DFT results

| Crystal | Case | Theory | Remark | Result |
|---|---|---|---|---|
| corundum (alumina) | zirconium–germanium complex (Zr_Al–Ge_Al), charge 0 | DFT (r2SCAN) | such values missed their lab check, which had only other elements | initial-state Al 2p binding-energy shift from the perfect crystal (mean over 2 atoms 2.9 Å from the defect's centre) -0.01 eV; initial-state Al 2p binding-energy shift from the perfect crystal (mean over 3 atoms 3.1 Å from the defect's centre) -0.24 eV |
| aluminum nitride | zirconium–carbon complex (Zr_Al–C_N), charge 0 | DFT (r2SCAN) | such values missed their lab check, which had only other elements | initial-state Al 2p binding-energy shift from the perfect crystal (mean over 3 atoms 2.4 Å from the defect's centre) -0.42 eV; initial-state Al 2p binding-energy shift from the perfect crystal (mean over 3 atoms 3.9 Å from the defect's centre) 0.13 eV; initial-state Al 2p binding-energy shift from the perfect crystal (one atom 4.0 Å from the defect's centre) 0.02 eV; initial-state Al 2p binding-energy shift from the perfect crystal (one atom 5.9 Å from the defect's centre) 0.24 eV |